Computed values

Si on C's site near the interface of nitrided SiO2 on the polar faces of 4H-SiC, 6.4 Å into the 4H-SiC from interface 1, the Si face, (0001), of 4H-SiC against nitrided SiO2, at a site bonded to 4 Si by HSE06 (remark: one site in one model) → total spin magnetization in charge state +2 0.00 μ_B, nearest-neighbor distance of the Si atom, to Si, charge state +2 2.162 angstrom, IAO charge on the silicon atom (q = +2) -0.01 e
reaction CH3OH* → CH3* + OH* on Ir(211) precovered with 1.6 hfac per nm², 1.82 nm² cell, hfac: hexafluoroacetylacetonate by rev-vdW-DF2 (remark: this method missed its lab check on clean surfaces' barriers; any barrier to entering the layer is left out) → ETS relative to the gas-phase reactant 0.11 eV